First-principles data

Q: What does transition-state theory on r²SCAN+rVV10 give for the reaction AlHMe2 → C2H6Al* + H* (by C-H scission, on the surface's metal atoms; AlHMe2 = hydridodimethylaluminium) at a full inhibitor layer of butanethiol (bound by BuSH → C4H9S* + ½ H2; 5.6 per nm²), less one molecule per cell, on clean TiN(100) (1.78 nm² supercell, gas pressure 10 Pa) (remark: not checked against measurements; from a constrained structure, not a true saddle; other bonds change too; the inhibitors move aside, over an unknown barrier; the reference layer relaxed to a lower form; with estimated vibrations)?
A: The log10 of the reverse rate constant in s⁻¹ at 250 °C is 9.8.